Simulation summary

With r²SCAN+rVV10, we obtain for a supported Rh_3 cluster on bare TiN(100) (energetically preferred flat adsorption geometry) a d_min(Rh-Rh) in the cluster of 2.59 Å, a minimum distance to surface N atoms of 1.92 Å, a net Bader charge of the cluster of -1.07 e, a net spin magnetisation of the cluster by Hirshfeld partitioning of 0.0 Bohr magnetons and an adhesion energy from a single-point free-cluster reference at the supported geometry (positive if bound) of 9.15 eV.